Q: What does r2SCAN give for Zr2CuAs (space group P2_1/m)?
A: The Bader partial charge averaged over Zr sites is 1.41 e, the Bader partial charge averaged over Cu sites is -1.24 e and the Bader partial charge averaged over As sites is -1.58 e.

Q: What does r²SCAN+rVV10 give for CH3NdO7S (space group P4_3)?
A: The number of electrons in occupied 3p states per S atom is 1.2, the occupied S 3p band centre relative to the VBM is -6.08 eV, the number of electrons in occupied 2p states per O atom is 4.8 and the occupied O 2p band centre relative to the VBM is -2.96 eV.

Task: estimate the r²SCAN+rVV10 result for Ni2HfTe3 (space group P2_1/m).
Answer: calculated band-gap energy (incl. SOC) 0.00 eV

Task: estimate the r2SCAN result for WCo2Pt (space group I-4m2).
Answer: CIELAB lightness 80, CIELAB a* 1, b* value -4 and C* 4